{"formula": "tetragonal GaZrSc2N", "sg": "P4/mmm", "case": "Zr_i^0 defect, supercell of 30 atoms", "xc": "DFT-PBEsol", "DOS within ~0.4 eV of E_F [states/eV per atom]": 0.546}